Formula	Space group	Theory	Result
MgCa3O4	Cmmm	r²SCAN	mean on-site interatomic force constant (IFC) for Ca 174 N/m; mean on-site interatomic force constant (IFC) for Mg 97 N/m; mean on-site interatomic force constant (IFC) for O 134 N/m
ZnC4O4·2H2O	C2/c	r²SCAN	mean on-site interatomic force constant (IFC) for Zn 132 N/m; mean on-site interatomic force constant (IFC) for H 265 N/m; mean on-site interatomic force constant (IFC) for C 820 N/m; mean on-site interatomic force constant (IFC) for O 472 N/m
TaAlO4	Pnc2	r²SCAN	mean on-site interatomic force constant (IFC) for Al 264 N/m; mean on-site interatomic force constant (IFC) for Ta 572 N/m; mean on-site interatomic force constant (IFC) for O 270 N/m
Zn5TeSe4	R3m	r²SCAN	mean on-site interatomic force constant (IFC) for Zn 96 N/m; mean on-site interatomic force constant (IFC) for Te 148 N/m; mean on-site interatomic force constant (IFC) for Se 130 N/m
C10H14MnN8O2	P-1	r²SCAN+rVV10	mean on-site interatomic force constant (IFC) for Mn 126 N/m; mean on-site interatomic force constant (IFC) for C 899 N/m; mean on-site interatomic force constant (IFC) for O 432 N/m; mean on-site interatomic force constant (IFC) for N 659 N/m; mean on-site interatomic force constant (IFC) for H 228 N/m
Bi2GeSe4	R-3m	r²SCAN+rVV10	mean on-site interatomic force constant (IFC) for Bi 89 N/m; mean on-site interatomic force constant (IFC) for Ge 37 N/m; mean on-site interatomic force constant (IFC) for Se 72 N/m
Sr2N	R-3m	r²SCAN+rVV10	mean on-site interatomic force constant (IFC) for Sr 88 N/m; mean on-site interatomic force constant (IFC) for N 84 N/m
ScHo3O6	R-3	r²SCAN	mean on-site interatomic force constant (IFC) for Ho 271 N/m; mean on-site interatomic force constant (IFC) for Sc 260 N/m; mean on-site interatomic force constant (IFC) for O 181 N/m
ZnO	P3m1	r²SCAN	mean on-site interatomic force constant (IFC) for Zn 176 N/m; mean on-site interatomic force constant (IFC) for O 205 N/m
Ag5YBa2S6	C2/m	r²SCAN	mean on-site interatomic force constant (IFC) for Ag 56 N/m; mean on-site interatomic force constant (IFC) for Ba 68 N/m; mean on-site interatomic force constant (IFC) for Y 103 N/m; mean on-site interatomic force constant (IFC) for S 93 N/m
pucherite (VBiO4)	-	r²SCAN	mean on-site interatomic force constant (IFC) for Bi 134 N/m; mean on-site interatomic force constant (IFC) for V 713 N/m; mean on-site interatomic force constant (IFC) for O 211 N/m
melilite-type MgBa2Ge2O7	-	r²SCAN	mean on-site interatomic force constant (IFC) for Ba 101 N/m; mean on-site interatomic force constant (IFC) for Mg 209 N/m; mean on-site interatomic force constant (IFC) for Ge 589 N/m; mean on-site interatomic force constant (IFC) for O 229 N/m
NiNa3H5	Cmcm	r²SCAN	mean on-site interatomic force constant (IFC) for Na 37 N/m; mean on-site interatomic force constant (IFC) for Ni 321 N/m; mean on-site interatomic force constant (IFC) for H 73 N/m
Ba3InB3O9	R-3	r²SCAN	mean on-site interatomic force constant (IFC) for Ba 111 N/m; mean on-site interatomic force constant (IFC) for In 259 N/m; mean on-site interatomic force constant (IFC) for B 596 N/m; mean on-site interatomic force constant (IFC) for O 285 N/m
SrAlO4B	Pccn	r²SCAN	mean on-site interatomic force constant (IFC) for Sr 109 N/m; mean on-site interatomic force constant (IFC) for Al 453 N/m; mean on-site interatomic force constant (IFC) for B 647 N/m; mean on-site interatomic force constant (IFC) for O 328 N/m
WCrCoO6	P4_2nm	r²SCAN+U	mean on-site interatomic force constant (IFC) for Co 416 N/m; mean on-site interatomic force constant (IFC) for Cr 349 N/m; mean on-site interatomic force constant (IFC) for W 544 N/m; mean on-site interatomic force constant (IFC) for O 261 N/m
Ru7IrO16	Immm	r²SCAN	mean on-site interatomic force constant (IFC) for Ru 460 N/m; mean on-site interatomic force constant (IFC) for Ir 632 N/m; mean on-site interatomic force constant (IFC) for O 257 N/m
TaMnCoAl	F-43m	r²SCAN	mean on-site interatomic force constant (IFC) for Ta 284 N/m; mean on-site interatomic force constant (IFC) for Mn 246 N/m; mean on-site interatomic force constant (IFC) for Co 199 N/m; mean on-site interatomic force constant (IFC) for Al 177 N/m
ZnSr2SbP	Cmc2_1	r²SCAN+rVV10	mean on-site interatomic force constant (IFC) for Sr 66 N/m; mean on-site interatomic force constant (IFC) for Zn 96 N/m; mean on-site interatomic force constant (IFC) for Sb 97 N/m; mean on-site interatomic force constant (IFC) for P 101 N/m
InS	R3m	r²SCAN+rVV10	mean on-site interatomic force constant (IFC) for In 67 N/m; mean on-site interatomic force constant (IFC) for S 87 N/m
C6H10S	C2/c	r²SCAN+rVV10	mean on-site interatomic force constant (IFC) for C 774 N/m; mean on-site interatomic force constant (IFC) for H 222 N/m; mean on-site interatomic force constant (IFC) for S 258 N/m
CrRb2O4	Pnma	r²SCAN	mean on-site interatomic force constant (IFC) for Rb 37 N/m; mean on-site interatomic force constant (IFC) for Cr 1020 N/m; mean on-site interatomic force constant (IFC) for O 255 N/m
SrRu2O6	P63/mcm	r²SCAN	mean on-site interatomic force constant (IFC) for Sr 92 N/m; mean on-site interatomic force constant (IFC) for Ru 537 N/m; mean on-site interatomic force constant (IFC) for O 205 N/m
Ag3SbS3	P21/c	r²SCAN	mean on-site interatomic force constant (IFC) for Ag 58 N/m; mean on-site interatomic force constant (IFC) for Sb 147 N/m; mean on-site interatomic force constant (IFC) for S 110 N/m